Simulation summary

- Si_3≡C• defect near the interface of SiO2 on the polar faces of 4H-SiC, 0.8 Å into the 4H-SiC from interface 2, the C face, (000-1), of 4H-SiC against SiO2, total charge 0, reaction: C-H + HCl → C-Cl + H2: RPBE (remark: one path at one site in one model; an end point may not be fully relaxed; the reactants have a lower arrangement; not checked against measurements) ΔEIS relative to a lone neutral passivated DB and HCl gas 1.43 eV